DFT results

| Formula | Space group | measured | Theory | Result |
|---|---|---|---|---|
| Ga7VMo8O32 | Fmm2 | - | r2SCAN+U | bulk modulus 219 GPa |
| ZnSnN2 (zinc tin nitride) | P3m1 | - | HSE06+D3 | formation energy 0.0 eV/atom |
| BiGeTe3 | R-3 | - | HSE06 | calculated least direct gap 1.04 eV; calculated band gap with spin-orbit coupling 0.37 eV |
| Li2InBi | Fm-3m | - | r2SCAN+rVV10 | magnetic moment 0.0 μB/atom |
| Co2FeO4 | Imma | Co2FeO4 (spinel, Fd-3m): saturation moment per atom = 0.143 μB | HSE06 | largest atomic moment 4.02 μB; magnetisation 0.33 T; lead of parallel spins over the best other order -76 meV per magnetic atom |
| MgMoN2 | P63/mmc | - | r2SCAN | density 6.38 g/cm³; energy above competing phases -217 meV/atom; cohesive energy 5.30 eV/atom |
| Pb2CdO2Cl2 | C2/m | - | the RPA on parting layers (on PBEsol's orbitals, with r2SCAN+rVV10's spacing and relaxation) | exfoliation energy by the RPA 21.4 meV/Å² |
| hexagonal delafossite YCuO2 | - | - | r2SCAN | depth of the self-trapped electron's level 2.15 eV; electron self-trapping energy 0.81 eV; depth of the level of an electron self-trapped on Y 0.00 eV |
| AuGaO2 | P63/mmc | - | r2SCAN | formation energy -1.3 eV/atom |
| YPSe4 | P-1 | - | optB86b-vdW | magnetic moment 0.0 μB/atom |
| Sr2GaN | Cmcm | - | HSE06 | calculated band gap 0.0 eV |
| Ag2SiP2 | I-42d | - | HSE06 | volume 19 Å³/atom |